Task: estimate the DFT-r2SCAN result for La2MnNi2 (Immm).
Answer: 5d-projected local density of states at the Fermi level per eV per lanthanum atom 0.83, 4f-projected local density of states at the Fermi level per eV per lanthanum atom 0.088, 3d-projected local density of states at the Fermi level per eV per manganese atom 0.42 and 3d-projected local density of states at the Fermi level per eV per nickel atom 0.49

Task: estimate the r2SCAN+rVV10 result for ordered TlBr0.8Cl0.2 (Immm).
Answer: minimum thallium–chlorine bond distance d_min 3.18 Å and minimum thallium–bromine bond distance d_min 3.28 Å

Task: estimate the r2SCAN+U result for NpO6Y2 (P42/mnm).
Answer: per-atom electron population of the occupied O(2p) states 4.7 and centroid of the occupied O 2p PDOS (E_VBM = 0) -1.84 eV

Task: estimate the r2SCAN+rVV10 result for C13H16N4O7 (P-1).
Answer: minimum hydrogen–oxygen bond distance d_min 0.97 Å, minimum hydrogen–nitrogen bond distance d_min 1.02 Å, minimum carbon–hydrogen bond distance d_min 1.07 Å, minimum carbon–oxygen bond distance d_min 1.22 Å and minimum carbon–nitrogen bond distance d_min 1.32 Å